With r²SCAN+rVV10, we obtain for cation-codoped polar orthorhombic ZrO2 containing La (6.25% of cation sites) and Ta (6.25% of cation sites) ((001) film at +2% biaxial strain, one quasi-random Zr28La2Ta2O64 cell) an average volume per cation of 35.47 Å³, a d_polar, anion average, referenced to fluorite sites of 0.249 angstrom and an in-plane film stress, averaged over the two in-plane directions (tensile > 0) of 7.2 GPa.

Calculations on w-Al0.67Sc0.33N:Ga with Ga at 16.7% of cation sites ((0001) film at +3% biaxial strain, one quasi-random Al24Sc16Ga8N48 cell) with r²SCAN+rVV10 yield an average volume per cation of 23.80 Å³, an axial ratio of 1.439, a ⟨u⟩ of 0.4118 and an in-plane film stress, averaged over the two in-plane directions (tensile > 0) of 7.8 GPa.

Calculations on Y-doped t-HfO2 (P42/nmc, 6.25% cation substitution, 1.56% of O sites vacant for charge compensation, dopants filling successive cation planes normal to the polar-phase c axis) (stress-free, Hf30Y2O63 cell) with r²SCAN+rVV10 yield an average volume per cation of 33.18 Å³.

Calculations on polar Pca2₁ ZrO2 containing Al on 6.25% of cation sites together with compensating O-site vacancies on 1.56% of O sites ((001) film at -2% biaxial strain, one quasi-random Zr30Al2O63 cell, uniform polarization reversal with oxygen crossing the cation planes, through Pbcm) with r²SCAN+rVV10 yield a volume per cation site at the transition state of 32.37 Å³ and a theoretical Eg (at the transition state) of 3.8 eV.